Simulation summary

α-aluminium oxide [#167], Pt_i defect, spin state with total moment 0 μB for defect charge +4 and 1 μB for defect charge +3 by HISS (remark: the same atoms are lower as another defect; an unsure charge correction; such values missed their lab check) => relaxation energy (charge +4, from the geometry of charge +3) 1.86 eV, Huang Rhys factor (charge +4, from the geometry of charge +3) 23, effective phonon energy (charge +4, along the +4/+3 configuration coordinate) 74 meV, relaxation energy (charge +3, from the geometry of charge +4) 1.94 eV, Huang Rhys factor (charge +3, from the geometry of charge +4) 27, effective phonon energy (charge +3, along the +4/+3 configuration coordinate) 68 meV
the reaction AlH(N(CH3)2)* → AlH* + N(CH3)2* on Al-terminated NiAl(100) by rev-vdW-DF2 (remark: this method missed its lab check) => activation barrier from the adsorbed reactant 0.72 eV
clean Mo(110), band of the rock of CH3 bonded to C (mixed with the twist of CH2 bonded to C and S; the higher in wavenumber of 2 such; one mode per cell) at the reacting site after the step EtSH → SEt* + H* (EtSH dissociates at a bond to H), cell covering 1.1 square nanometres by r²SCAN+rVV10 (remark: not checked against measurements; the product may have lower forms) => infrared intensity (per cell, field normal to the surface) 0.8 km/mol
β-Si3N4 [P63/m], Mg on Si's site next to P on Si's site, in its lowest form at each charge by HSE06 (remark: the supercell may bias an open shell's anisotropy; not checked against measurements) => transition level above the valence band top at a hydrostatic volume change of -1.5% (0/-1) 0.899 eV, transition level above the valence band top at a hydrostatic volume change of +1.5% (0/-1) 0.904 eV, transition level above the valence band top at -2% biaxial strain in the (001) plane (0/-1) 0.818 eV, transition level above the valence band top at +2% biaxial strain in the (001) plane (0/-1) 1.009 eV, transition level above the valence band top at -1% strain under uniaxial stress along [100] in the most favourable orientation (0/-1) 0.899 eV, transition level above the valence band top at +1% strain under uniaxial stress along [100] in the most favourable orientation (0/-1) 0.921 eV
O vacancy with added Cl near the interface of orthorhombic HfO2(100) on amorphous SiO2, orthorhombic HfO2 side, distance to interface 1 = 0.3 Å by r2SCAN (remark: one site in one model; a metastable level in HSE06; includes a wider rearrangement of the stack; the same calculation in HSE06 missed its lab check) => transition level above valence band of orthorhombic HfO2 (+2/+1) 0.12 eV, transition level above valence band of orthorhombic HfO2 (+1/0) 4.22 eV, transition level above valence band of orthorhombic HfO2 (0/-1) 2.83 eV
4H-silicon carbide, Rh_i defect, 4H polytype, charge +2, spin 1/2, about Cs symmetry, nucleus: Rh with 6 C at 2.16 to 2.32 Å and 5 Si at 2.16 to 2.63 Å, part of the defect and with the most spin by HSE06 => net spin on the atom (in its Voronoi cell) 0.529 electrons, net s spin on the atom (in its PAW sphere) 0.001 electrons, net p spin on the atom (in its PAW sphere) -0.003 electrons, net d spin on the atom (in its PAW sphere) 0.534 electrons
ZrO2(-111) (monoclinic, clean surface), Ti atom (in Cl3Ti; bonded to 3 Cl, and to 2 O of the surface) of the adsorbed product of the step TiCl3* → TiCl2* + Cl* (earlier: TiCl4 dissociates at its bond to Cl), surface concentration Γ = 0.75 nm⁻² by r²SCAN ΔSCF on r²SCAN+rVV10 geometries (remark: not checked against measurements; the product may have lower forms; less sure for a transition metal in a compound) => initial-state part of the Ti 2p3/2 shift (relative to Ti bonded to 4 Cl in gaseous TiCl4) -0.81 eV
monoclinic gallia, Se_O defect, charge +1, spin 1/2, on the O site with 3 Ga at a mean 1.91 Å, about C1 symmetry, nucleus: Se with 3 Ga at 2.32 to 2.51 Å and 1 O at 2.56 Å, part of the defect and with the most spin by r²SCAN on HSE06 geometries (remark: this charge is never the stable one) => net spin on the atom (in its Voronoi cell) 0.522 electrons